Al4PAs2Sb(11-20) surface in P3m1, #156, 4.1 Å slab | DFT (PBE) | E_vac − E_CBM: 3.72 eV
InGaN2 in P-4m2, under -2% of biaxial strain in the (001) plane | DFT (PBE) | unit-cell parameter a: 3.312 angstrom | cell length c: 4.943 angstrom
gold sesquioxide(010) surface in Fdd2, #43, 12.8 Å slab | DFT (PBEsol) | E_vac − E_CBM: 6.32 eV
hafnium carbide Hf8C5 in R-3m, #166, V_Hf^× (4-fold site), 26-atom supercell | DFT (PBEsol) | average outward relaxation of the first-neighbor shell around the defect: 0.093 angstrom | largest host-atom relaxation distance: 0.117 angstrom